Calculated properties

crystal	space group	theory	result
TlGaSeTe	P42/mcm	MACE-MPA-0 (machine-learned potential)	frequency of the highest optical mode at Γ in the computed cell 231.5 cm-1; configurational energy (Fmmm ordering taken as zero) 4.773 meV atom⁻¹
indium(II) telluride	Immm	DFT-PBEsol	frequency of the highest optical mode at Γ in the computed cell 161.7 cm-1
KTaO3	R3m	DFT-PBE	frequency of the highest optical mode at Γ in the computed cell 886.0 cm-1
Li2TaNbO6	C2/m	MACE-MPA-0 (machine-learned potential)	frequency of the highest optical mode at Γ in the computed cell 743.9 cm-1; configurational energy (C2 ordering taken as zero) 0.338 meV atom⁻¹